Simulation summary

Si-terminated NiSi₂(111) with an adlayer of F atoms (1.15 nm² cell) was studied in optB88-vdW//rev-vdW-DF2 (remark: not checked against measurements), where its mean formation energy per adsorbate at 0.9 per nm², against F₂(g) equals -4.29 eV, its mean formation energy per adsorbate at 2.6 per nm², against F₂(g) equals -4.28 eV, its mean formation energy per adsorbate at 5.2 per nm², against F₂(g) equals -4.16 eV and its mean formation energy per adsorbate at 7.8 per nm², against F₂(g) equals -4.07 eV.

Within rev-vdW-DF2, an adlayer of MeCp on Rh(111) (1.57 nm² cell) (remark: not checked against measurements) is found to have an E_f per adsorbate at 0.6 nm⁻² (average, referenced to CH₄(g) and H₂(g)) of 3.98 eV, an E_f per adsorbate at 1.3 nm⁻² (average, referenced to CH₄(g) and H₂(g)) of 4.05 eV, an E_f per adsorbate at 1.9 nm⁻² (average, referenced to CH₄(g) and H₂(g)) of 4.11 eV, an E_f per adsorbate at 2.5 nm⁻² (average, referenced to CH₄(g) and H₂(g)) of 4.18 eV and an E_f per adsorbate at 3.2 nm⁻² (average, referenced to CH₄(g) and H₂(g)) of 4.83 eV.